Computed values

LiInS₂ (P4̄m2)
functional: GGA-PBEsol
elastic stiffness constant C13: 32.75 GPa
elastic stiffness constant C33: 48.35 GPa
elastic stiffness constant C44: 21.24 GPa
Poisson's ratio νH in the Hill approximation: 0.323
polycrystalline longitudinal sound velocity: 4.322 km/s
vt (polycrystal): 2.210 km/s

MgSnSbBi (R3m)
functional: GGA-PBEsol
elastic stiffness constant C13: 23.01 GPa
elastic stiffness constant C33: 37.60 GPa
elastic stiffness constant C44: 8.13 GPa
Poisson's ratio νH in the Hill approximation: 0.389
polycrystalline longitudinal sound velocity: 2.796 km/s
vt (polycrystal): 1.190 km/s

CoPt₄Ni (P4/mmm)
functional: r²SCAN
elastic stiffness constant C13: 185.4 GPa
elastic stiffness constant C33: 318.9 GPa
elastic stiffness constant C44: 111.2 GPa
highest spin magnetic moment among all atomic sites: 2.232 μ_B
Poisson's ratio νH in the Hill approximation: 0.319
polycrystalline longitudinal sound velocity: 4.607 km/s

NaLiBe₂As₂ (P3̄m1)
functional: r²SCAN
elastic stiffness constant C13: 9.74 GPa
elastic stiffness constant C33: 52.97 GPa
elastic stiffness constant C44: 19.78 GPa
Poisson's ratio νH in the Hill approximation: 0.194
polycrystalline longitudinal sound velocity: 5.588 km/s
vt (polycrystal): 3.443 km/s